formula; symmetry; functional; atomic volume [Å³/atom]
Au3Ag2In; P-6m2; r2SCAN; 18.3